crystal & space group & theory & remark & energy relative to the composition-weighted average of MgZn2O3 and MgCd2O3 in their Cc forms [meV/atom] \\
\hline
MgZnCdO3 & P1, No. 1 & DFT-LDA & doubtful: it includes the strain energy of another functional's geometry & 6.216 \\
Mg2ZnCd3O6 & P1, No. 1 & hybrid DFT (HSE06) & doubtful: it includes the strain energy of another functional's geometry & 11.59 \\